Calculated properties

Formula  System  Functional  Remark  Intrinsic activation energy of the surface step, from the adsorbed reactant [eV]  E$_{a}$,rev (from separately adsorbed products) [eV]  Transition-state energy relative to the gas-phase reactant [eV]  ΔE$_{a}$,app (covered − clean), with gas-phase reference states [eV]
decomposition of surface-bound NH$_{3}$ to surface-bound NH$_{2}$ and H on Ru(10-15) with 8.9 coadsorbed NH per nm²  in-plane cell area 1.35 nm²  optB88-vdW//rev-vdW-DF2  the same calculation in rev-vdW-DF2 missed its lab check on clean surfaces' barriers  1.34  1.59  0.49  0.93
*CH$_{3}$OH → *CH$_{3}$O + *H on Rh(111) predosed with oxygen to 11.9 atoms nm⁻²  in-plane cell area 1.01 nm²  optB88-vdW//rev-vdW-DF2  the same calculation in rev-vdW-DF2 missed its lab check on clean surfaces' barriers  1.53  0.31  0.63  0.49